DFT results

amorphous In-Ga-Zn oxide (In:Ga:Zn = 5:1:6), O atom (bonded to 2 In and 1 Zn; to 2 In and 2 Zn without the defect; 1.87 Å from the defect) at interstitial H (charge -1; as a hydroxyl; nearest metals Zn at 2.3 Å, Zn at 2.4 Å, Zn at 2.8 Å, Zn at 2.8 Å and In at 2.8 Å) by HSE06 on r2SCAN geometries (remark: such values missed their lab check; a learned potential made the glass; it may ionize in a larger cell; metals trap two of the electrons, and in HSE06 such forms are almost never as stable as charge +1; includes a lasting rearrangement of the glass; the sign means little, as η is near 1) → C_Q(¹⁷O) -4.22 MHz
hydrogen-passivated (2×1) reconstruction of the silicon (001) surface, outside the reaction site, reaction SiH2(g) → SiH2* (addition to dangling bonds; the Si atom bridges the two sites) at the two atoms of one dimer (bare Ge and bare Ge), surface cell area 2.36 nm² by ωB97M-V//r2SCAN+rVV10 with a CCSD(T) cluster correction (remark: not checked against measurements; a structure isn't fully relaxed; other bonds change too; the product isn't quite the equation's) → reaction energy relative to the separated reactants -2.41 eV
initially unpassivated rhodium (111) surface with hydrogen adsorbed to an areal density of 4.0 atoms/nm², surface unit cell of 0.75 nm² by r2SCAN+rVV10 (remark: from a provisional projection; r2SCAN+rVV10's magnetism here may be an artefact) → average back-bond ICOHP to Rh before surface modification (bonds that stay intact, surface Rh that receives 1 added H) -1.27 eV, average back-bond ICOHP to Rh after surface modification (unbroken bonds, surface Rh with 1 added H) -1.21 eV
gaseous PH2(vinyl), name: vinylphosphine by ωB97M-V without VV10//ωB97X-D3(BJ) (remark: not checked against measurements) → static electronic polarizability (α_xx + α_yy + α_zz)/3 8.07 Å3
the reaction CHC* → CH* + C* on Co/Si-terminated CoSi(100) by harmonic transition-state theory on r2SCAN+rVV10//rev-vdW-DF2 (remark: the same calculation in rev-vdW-DF2 missed its lab check on barriers; the slab's lower magnetic state isn't used) → log10 of the forward rate constant in s⁻¹ at 200 °C -2.9, log10 of the forward rate constant in s⁻¹ at 300 °C -0.2, log10 of the forward rate constant in s⁻¹ at 400 °C 1.7
hexagonal MgB2, (10-10)-oriented single crystal, current in the (10-10) plane at 90° to [-12-10], completely diffuse boundary scattering at the surfaces by r2SCAN + a Boltzmann size-effect model (remark: not checked against measurements; its bulk resistivity comes from a calculation that missed its lab check) → resistivity at 295 K for a film thickness of 5 nm 15.8 uOhm cm, resistivity at 295 K for a film thickness of 10 nm 11.4 uOhm cm, resistivity at 295 K for a film thickness of 20 nm 8.79 uOhm cm
dipolar dissociation (DD) channel e + MnOBr2 → Br⁻ + [MnOBr]⁺ + e (gas phase, rearranged cation) by PBE0-D3(BJ)//ωB97X-D3(BJ) (remark: not checked against measurements) → 0 K thermochemical threshold energy 8.56 eV
Cu2O(100) with bridging OH at an areal density of 5.6/nm², standing in for copper's native oxide, Hf(NO3)4 adsorbed, 1.43 nm² surface unit cell by transition-state theory on optB88-vdW//r2SCAN+rVV10 (remark: not checked against measurements) → k_B T² d ln k_des/dT for molecular desorption at 250 °C 1.61 eV, decadic logarithm of the molecular desorption rate constant in s⁻¹ at 150 °C 0.5, decadic logarithm of the molecular desorption rate constant in s⁻¹ at 250 °C 4.1, decadic logarithm of the molecular desorption rate constant in s⁻¹ at 350 °C 6.6, decadic logarithm of the molecular desorption rate constant in s⁻¹ at 450 °C 8.4
Cp adsorbed on Co(0001) by RPBE//rev-vdW-DF2 (remark: the same calculation in rev-vdW-DF2 missed its lab check) → reaction energy of formation from gaseous CH4 and gaseous H2 6.26 eV
α-GaN, H_i, charge 0, spin 1/2, about C3v symmetry, nucleus: Ga with 4 N at 1.94 to 1.96 Å, 3.8 Å from the atom with the most spin, mean of 3 alike by r2SCAN on HSE06 geometries (remark: this charge is never the stable one) → C_Q(⁶⁹Ga) 2.76 MHz, N↑ − N↓ in the atom's Voronoi cell 0.002 electrons
gaseous HfH3(SH), name: trihydrido(sulfanyl)hafnium by ωB97X-D3(BJ) → hafnium–hydrogen distance (centre to ligand) 1.849 Å, Hf–S distance 2.404 Å, smallest H–Hf–H bond angle 109 °, largest hydrogen–hafnium–hydrogen bond angle 110 °, smallest hydrogen–hafnium–sulfur angle 108 °, maximum H-Hf-S angle 110 °
fluorinated α-Al2O3(0001), with 10.2 F per nm², reaction Al* + 3 F* + 3 SiH4(g) → Al vacancy + AlH3(g) + 3 SiH3F(g) at a top Al atom (originally bonded to 3 F and 3 O), in a rebuilt form of the surface, 1.37 nm² cell by HSE06-D3(BJ)//r2SCAN+rVV10 (remark: r2SCAN+rVV10 missed its lab check on which materials etch; the starting site has a lower form; the surface has many rebuilt forms, and lower ones may exist) → energy change of the overall reaction per etched atom 6.35 eV